DFT results

- 4H-SiC (P63mc) with a substitutional Mn concentration of 3.0×10²¹/cm³ (6.25% of C lattice sites), periodic array of neutral dopants, hexagonal site beside 4 Si, at the undoped r2SCAN lattice, site symmetry m, no SOC: TASK on r2SCAN geometries (remark: not checked against measurements; another form is close in energy, and other methods may prefer it; the conduction band edge is ill-defined) shift on doping of the fourth-lowest level into which the conduction band edge splits (minority spin) 0.538 eV, spectral weight of the fourth-lowest level into which the conduction band edge splits (minority spin) 8 %
- 4H-SiC (P63mc) with S on 6.25% of the C sites (3.0×10²¹ cm⁻³), periodic array of neutral dopants, site beside 4 Si (hexagonal), at the undoped r2SCAN lattice, site symmetry 3m, no spin-orbit coupling: LAK on r2SCAN geometries (remark: not checked against measurements; the structure may be peculiar to so small a cell; another form is close in energy, and other methods may prefer it; the conduction band edge is ill-defined) shift on doping of the fourth-lowest level into which the conduction band edge splits 0.345 eV, spectral weight, fourth-lowest split CBM level 25 %